First-principles data

With PBEsol (partly with r²SCAN force constants) + T-matrix and Boltzmann transport, we obtain for a substitutional zirconium impurity in Ge-I (neutral, Zr relaxed off-center, defect concentration 1 × 10²⁰ cm⁻³, 300 K, RTA) (remark: the same calculation in r2SCAN missed its lab check; from a small supercell, whose images affect the defect strongly; the host's gap nearly or wholly closes in this functional) a frequency below which phonons carry 50% of the heat of 0.81 THz and a MFP below which phonons contribute 50% of the lattice thermal conductivity of 1000 nm.
Calculations on ion-pair production in the gas phase (e + BH$_{2}$(NCO) → BH$_{2}$⁺ + NCO⁻ + e) with PBE0-D3(BJ)//ωB97X-D3(BJ) (remark: not checked against measurements) yield a thermochemical reaction threshold ΔE(0 K) of 10.89 eV.
Calculations on a substitutional zirconium impurity in Rh in Fm$\bar{3}$m, cubic with RPBE (remark: the same calculation in PBEsol missed its lab check) yield an isotropic elastic dipole (positive for lattice expansion) of 9.6 eV.
Calculations on Sc- and Mo-codoped o-ZrO$_{2}$ (Pca2₁), Sc at 6.25% and Mo at 3.12% of the cation sublattice (stress-free, one Zr$_{29}$Sc$_{2}$MoO$_{64}$ SQS, monodomain, 1 = long axis, 3 = polarization direction with fluorite as the nonpolar reference) with r²SCAN+rVV10 yield a clamped-ion term e33^(0) of 0.66 C/m2, a relaxed-ion minus clamped-ion piezoelectric constant e33 of -2.56 C/m2 and a clamped-ion elastic modulus C33 of 423 GPa.
With PBEsol ΔSCF on r²SCAN geometries, we obtain for Pt on Ga's site in InGaZnO4 in P2/m (Ga and Zn ordered in rows, charge -1, atom: O with 1 Ga at 1.81 Å, 2 Zn at 1.98 to 2.23 Å and 1 Pt at 2.03 Å, 2.0 Å from the defect) (remark: such values missed their lab check) an oxygen 1s core-electron binding energy minus its value at the same site in the defect-free lattice of -0.52 eV and an O 1s XPS chemical shift vs. the mean of all oxygen sites in the defect-free crystal of -0.25 eV.
Calculations on the reaction HfCl4 → HfCl3* + Cl* at a full inhibitor layer of aniline (bound by aniline + OH* → C6H6N* + H2O; 3.6 per nm²) on (0001) surface of wurtzite CoO bearing 5.7 bridging OH groups per square nanometre, representing cobalt native oxide (1.40 nm² supercell) with HSE06-D3(BJ)//r²SCAN+rVV10 (remark: not checked against measurements; other bonds change too) yield a reaction energy with the products still adsorbed, referenced to the separated reactants of -3.39 eV.
With ωB97X-D3(BJ), we obtain for gaseous GaMe2(NH2)⁺ (doublet, cation of: amidodimethylgallium) a central atom–ligand distance d(Ga–C) of 1.929 Å, an internuclear separation R(Ga–N) of 2.088 Å, a ∠C–Ga–C of 151 degrees and a ∠C–Ga–N of 104 degrees.
Calculations on the adsorbed product of the step O-Ta(NMe2)4* + H2O → O-Ta(NMe2)3(OH)* + HNMe2 (earlier: Ta(NMe2)5 binds at O-H and loses NMe2 as HNMe2) on SiO$_{2}$(101) (α-cristobalite, single SiOH: 4.9 nm⁻²) (coverage 0.61 × 10¹⁴ cm⁻²) with r²SCAN on r²SCAN+rVV10 geometries (remark: the product may have lower forms) yield an adsorbate-induced VL shift vs. the surface before adsorption of -0.84 eV.
Calculations on the K + Ga system (two neutral atoms in free space) (lowest-energy electronic state found) with scalar-relativistic r²SCAN yield a relative energy E$_{rel}$ of the second-lowest vs. the lowest electronic configuration found at 2.4 Å of 0.38 eV, a relative energy E$_{rel}$ of the second-lowest vs. the lowest electronic configuration found at 2.6 Å of 0.08 eV and a relative energy E$_{rel}$ of the second-lowest vs. the lowest electronic configuration found at 2.8 Å of 0.16 eV.
With r²SCAN+rVV10, we obtain for the layered Ruddlesden-Popper perovskite Sr$_{3}$Hf$_{2}$O$_{7}$ (zero-stress Cmc2_1 structure, axes as in the ideal tetragonal RP cell, a ≤ b) (remark: not checked against measurements) a mean interoctahedral B–X–B bond angle of 159.6 degrees and a largest deviation of α, β or γ from 90° of 0.2 degrees.
With HSE06, we obtain for a regular arsenic-arsenic bond near the interface of Al$_{2}$O$_{3}$ with the arsenic-terminated (001) face of In$_{0.5}$Ga$_{0.5}$As (1.2 Å into the In0.5Ga0.5As from interface 1, the upper As-terminated (001) face of In0.5Ga0.5As against Al2O3, total charge +1, reaction: among the atoms of As-H-As, a step that breaks As-As and As-H and forms As-As, O-H and Al-O) (remark: one path at one site in one model; a more direct path may be much lower; more than one step, with one saddle converged; the products have a lower arrangement; not checked against measurements) a reverse activation energy of 0.36 eV.
With transition-state theory with Eckart tunneling on ωB97M-V//ωB97X-D3(BJ), we obtain for the gas-phase reaction CH3CH2OH + SiH(NH2)3 → H2 + Si(NH2)3(OCH2CH3) (second reactant: a molecular model of a hydride on nitride; surface modeled: silicon nitride) (remark: not checked against measurements) a log10 of the reaction efficiency k/k$_{coll}$ at 100 °C in the high-pressure limit of -20.1, a log10 of the reaction efficiency k/k$_{coll}$ at 200 °C in the high-pressure limit of -17.2, a log10 of the reaction efficiency k/k$_{coll}$ at 300 °C in the high-pressure limit of -15.3 and a log10 of the reaction efficiency k/k$_{coll}$ at 400 °C in the high-pressure limit of -13.9.
With DD-PBE0 on HSE06 geometries, we obtain for magnesium on the gallium site in β-Ga$_{2}$O$_{3}$ in C2/m, monoclinic (charge 0, spin 1/2, on the Ga site with 6 O at a mean 2.00 Å, about C1 symmetry, nucleus: Ga with 6 O at 1.93 to 2.09 Å, 2.09 Å from the atom with the most spin) (remark: the isotropic part lacks core polarization) an A$_{iso}$(⁶⁹Ga) of -39.8 MHz and an anisotropic part (A∥ − a$_{iso}$)/2 of the ⁶⁹Ga hyperfine interaction of 0.33 MHz.
Calculations on MoO$_{2}$Br$_{2}$* on Br-precovered Mo(110), 3.6 Br nm⁻² (surface cell area 1.12 nm²) with rev-vdW-DF2 (remark: the layer rearranges into a higher form than its reference, and a lower one may exist; it may split as it lands) yield a shortest bond from adsorbate Mo to surface Mo of 2.41 Å, a shortest interfacial Br–Mo bond, adsorbate Br to surface Mo of 2.76 Å, a shortest interfacial O–Mo bond, adsorbate O to surface Mo of 2.04 Å, a longest Mo-Br bond length in the adsorbate of 2.72 Å and a longest Mo-O bond length in the adsorbate of 2.12 Å.
With r²SCAN on PBEsol geometries, we obtain for randomly placed C atoms on Si sites in Ni1 Si1 in Pnma, orthorhombic (6.2 defects per 100 lattice sites, i.e. 12% of the Si sublattice) a DOS at E$_{F}$ of 0.29 states/(eV atom).
With r²SCAN + T-matrix and Boltzmann transport, we obtain for antimony on the aluminum site in alpha-Al$_{2}$O$_{3}$ in R$\bar{3}$c, rhombohedral (q = +2, without phonon-carrier scattering, orientational average) (remark: this method missed its lab check on dopants that give free carriers; the defect's scattering is probably a little low) a lattice thermal conductivity at 300 K for a defect concentration of 1 × 10¹⁷ cm⁻³ of 39.5 W/(m·K), a κ$_{lat}$(300 K) at a defect concentration of 1×10¹⁸ cm⁻³ of 39.3 W/(m·K), a lattice thermal conductivity at 300 K for a defect concentration of 1 × 10¹⁹ cm⁻³ of 37.6 W/(m·K), a phononic thermal conductivity at 300 K with 1 × 10²⁰ defects per cubic centimeter of 28.6 W/(m·K) and a phonon thermal conductivity at 300 K and a defect density of 1 × 10²¹ cm⁻³ of 13.9 W/(m·K).
Calculations on the second intermediate in the aqueous cleavage of the Si-O bond of Si(OSiH3)2F-OSiH3 (a cluster model of SiO2) by HF with H3PO4 (3 further explicit waters, etchant at 1 mol/L, its parts already together, associative path; at this point: adduct) with B3LYP-D4/C-PCM yield a Si–O distance to the leaving group of 1.889 Å.
With r²SCAN+rVV10//rev-vdW-DF2, we obtain for CH$_{3}$CCHC(CH$_{2}$)O* → CH$_{3}$CCHCCH$_{2}$* + O* on Co/Si-terminated CoSi(100) (remark: not checked against measurements; the slab's lower magnetic state isn't used) a ΔE$_{rxn}$ (species adsorbed separately) of -0.64 eV.
Calculations on a Zn atom (bonded to 4 O; 3.99 Å from the defect) at interstitial H (charge +1; as a hydroxyl; nearest metals Ga at 2.3 Å, Zn at 2.5 Å, In at 2.5 Å, Ga at 2.6 Å and Zn at 2.9 Å) in amorphous In-Ga-Zn oxide (In:Ga:Zn = 2:1:2) with r2SCAN (remark: not checked against measurements; a learned potential made the glass; without the cell's charged background, about 0.2 eV higher per unit of positive charge; with the core hole its sign may differ) yield an initial-state contribution to the Zn 1s binding energy shift from the average over Zn atoms in the defect-free film of 0.10 eV and a ΔE$_{B}$(Zn 1s, initial state) with respect to the same site in the defect-free cell of -0.04 eV.
Calculations on the gas-phase ion-pair formation e⁻ + PdCp(OH) → Pd(OH)⁻ + Cp⁺ + e⁻ with B2GP-PLYP-D3(BJ)//ωB97X-D3(BJ) (remark: not checked against measurements; a ground state's spin is unsure) yield a thermochemical reaction threshold ΔE(0 K) of 9.03 eV.
With rev-vdW-DF2, we obtain for AlCpI2 adsorbed on Al-terminated Al3Ta(110) (remark: this method missed its lab check) an adsorption energy E$_{ads}$ (negative = bound) of -2.61 eV and a formation energy relative to Al(s), CH$_{4}$(g), HI(g) and H$_{2}$(g) of 1.28 eV.
Calculations on the nonpolar orthorhombic Pbcn polymorph of HfO$_{2}$ at cation fractions of 6.25% Ca and 6.25% Mo (stress-free, Hf$_{28}$Ca$_{2}$Mo$_{2}$O$_{64}$ SQS supercell, one configuration) with r²SCAN+rVV10 yield a V per cation of 36.48 Å³.
With B2GP-PLYP-D3(BJ)//ωB97X-D3(BJ), we obtain for the gas-phase dissociative electron attachment e⁻ + acac → CH3CCHC(O)CH3⁻ + O (parent molecule: the neutral radical of the acetylacetonato ligand) (remark: not checked against measurements) a thermochemical reaction threshold ΔE(0 K) of 3.90 eV.
With r2SCAN, we obtain for the CsCl-type RuAl Σ3 (112)[1$\bar{1}$0] symmetric tilt boundary with Cu replacing Ru (number of solute atoms per unit GB area = 1.15 nm⁻²) a shortest copper-aluminum distance of 2.57 Å, a shortest copper-ruthenium distance of 2.61 Å, a Bader charge of the Cu solute of -0.59 e and a segregation-induced normal expansion of the grain boundary, relative to the undecorated boundary of -0.01 Å.